a-Si₃N₄ slab terminated by NH₂ (4.3 nm⁻²) and NH (4.3 nm⁻²), reaction [C2H3O2]* + Ru(tmm)(CO)3 → [C2H3O2]Ru(tmm)(CO)2* + CO (Ru(tmm)(CO)3 = tricarbonyl(trimethylenemethane)ruthenium) at a full inhibitor layer of acetic acid (bound by AcOH + NH2* → C2H3O2* + NH3; 4.3 per nm²), less one molecule per cell,, 1.16 nm² periodic slab model
functional: rev-vdW-DF2//r2SCAN+rVV10
remark: not checked against measurements; an unconfirmed saddle; its edge-sharing tetrahedra may be unusually reactive; one patch of a glass that a learned potential made; the slab has a lower form
energy of the transition state with respect to the separated reactants: 1.15 eV
activation barrier relative to the adsorbed state: 1.69 eV

amorphous SiO2 with 4.1 OH per nm², reaction [C4H9O3P]H* + Hf(NEtMe)4 → [C4H9O3P]Hf(NEtMe)3* + HNEtMe (Hf(NEtMe)4 = tetrakis(ethylmethylamido)hafnium) at a full inhibitor layer of butylphosphonic acid (bound by BuPO3H2 + OH* → PC4H10O3* + H2O; 3.4 per nm²), 1.45 nm² cell
functional: HSE06-D3(BJ)//r2SCAN+rVV10
remark: not checked against measurements; one patch of a glass that a learned potential made; the slab has a lower form; the top may be a constrained point on the way into the layer
energy of the transition state with respect to the separated reactants: -0.27 eV

clean Ru(0001), reaction Ru(tmm)(CO)3 → C7H5O3Ru* + H* (by C-H scission; Ru(tmm)(CO)3 = tricarbonyl(trimethylenemethane)ruthenium) at a full inhibitor layer of pyridine (bound by pyridine → pyridine*; 2.5 per nm²), 1.57 nm² periodic slab model
functional: rev-vdW-DF2//r2SCAN+rVV10
remark: not checked against measurements; an unconfirmed saddle; the inhibitors move aside, over an unknown barrier
energy of the transition state with respect to the separated reactants: 0.82 eV
activation barrier relative to the adsorbed state: 1.36 eV
ETS(inhibited) − ETS(uninhibited), each at its best site: 3.85 eV

clean W(110), reaction WCl5 → WCl4* + Cl* at a full inhibitor layer of bis(dimethylamino)dimethylsilane (bound by SiMe2(NMe2)2 → SiC4H12N* + C2H6N*; 1.3 per nm²), less one molecule per cell,, 1.48 nm² periodic slab model
functional: optB88-vdW//r2SCAN+rVV10
remark: not checked against measurements; from a constrained structure, not a true saddle
energy of the transition state with respect to the separated reactants: -5.84 eV

a-Al₂O₃ (7.2 OH/nm²), reaction O-H* + MoOCl4 → O-MoOCl3* + HCl at a full inhibitor layer of (dimethylamino)trimethylsilane (bound by SiMe3(NMe2) + H* → SiC3H9* + C2H7N; 2.7 per nm²), less one molecule per cell,, 1.11 nm² periodic slab model
functional: r2SCAN+rVV10
remark: not checked against measurements; one patch of a glass that a learned potential made; the slab has a lower form
energy of the transition state with respect to the separated reactants: -0.72 eV
activation barrier relative to the adsorbed state: 0.12 eV
ETS(inhibited) − ETS(uninhibited), each at its best site: 0.55 eV
reaction energy before product desorption, relative to the separated reactants: -1.40 eV
net reaction energy with reactants and products at infinite separation: -1.16 eV